DFT results

According to MACE-MPA-0 (machine-learned potential), YMn2Cu [R3m] has a volume of 18 Å³ per atom.
At the hybrid DFT (HSE06) level, Al4PSb3 [I-42m] shows a calculated band gap of 1.7 eV.